harmonic transition-state theory on optB88-vdW//rev-vdW-DF2 run on reaction Mo(CH2CHCH2)Cp(CO)2* → Mo(CH2CHCH2)(CO)2* + (Cp)* on Mo(110) precovered with 1.7 (Cp) per nm², slab area 1.75 × 10⁻¹⁴ cm² per cell (remark: the same calculation in rev-vdW-DF2 missed its lab check on clean surfaces' barriers; an adsorbed state may be short-lived; a lower path may have been missed; only an estimate, as no saddle converged; may be too fast, as any rise to the separated fragments isn't counted; DFT didn't follow the whole path) finished: log10 k_f(200 °C) in s⁻¹ = -11.3, log10 k_f(300 °C) in s⁻¹ = -6.7, log10 k_f(400 °C) in s⁻¹ = -3.5
harmonic transition-state theory on r2SCAN+rVV10//rev-vdW-DF2 run on Cl atom transfer from adsorbed Al(CH3)2ClF to the Al-terminated Al3Ti(110) surface, leaving Al(CH3)2F* (remark: the same calculation in rev-vdW-DF2 missed its lab check on barriers) finished: log10 k_f(200 °C) in s⁻¹ = 6.8, log10 k_f(300 °C) in s⁻¹ = 7.8, log10 k_f(400 °C) in s⁻¹ = 8.5, common logarithm of the rate constant of the back reaction in s⁻¹ per site, at 300 °C and unit coverages = 8.4
harmonic transition-state theory on RPBE//rev-vdW-DF2 run on the reaction Pt(MeCp)(CH3)3* → Pt(MeCp)(CH2)(CH3)2* + H* on Si-terminated PtSi(011) (axes b < a < c) finished: log10 k_f(200 °C) in s⁻¹ = -3.6, log10 k_f(300 °C) in s⁻¹ = -0.8, log10 k_f(400 °C) in s⁻¹ = 1.2, common logarithm of the rate constant of the back reaction in s⁻¹ per site, at 300 °C and unit coverages = -7.5, log10 of the reactive uptake coefficient per gas-surface collision at T = 300 °C = -20.1
harmonic transition-state theory on r2SCAN+rVV10//rev-vdW-DF2 run on fragmentation of Ru(10-15)-bound BN(C(CH3)(NCH3))(CH3) into adsorbed atomic boron and adsorbed N,N'-dimethylacetamidinate (Me-amd), Me-amd: N,N'-dimethylacetamidinate (remark: the same calculation in rev-vdW-DF2 missed its lab check on barriers) finished: log10 k_f(200 °C) in s⁻¹ = 4.0, log10 k_f(300 °C) in s⁻¹ = 5.6, log10 k_f(400 °C) in s⁻¹ = 6.6, common logarithm of the rate constant of the back reaction in s⁻¹ per site, at 300 °C and unit coverages = 4.1